First-principles data

Formula; Symmetry; Case; Theory; Remark; Energy of formation for net charge 0 with the electron chemical potential at the VBM [eV]; Energy of formation for net charge -1 with the electron chemical potential at the VBM [eV]
hexagonal tungsten disulphide (WS2); P-6m2; point defect N_S, 2h (1/3, 2/3, z) site with z = 0.08, growth conditions minimizing the defect formation energy; r2SCAN+rVV10 with HSE06 band edges; further charges may be stable; 1.47; 1.75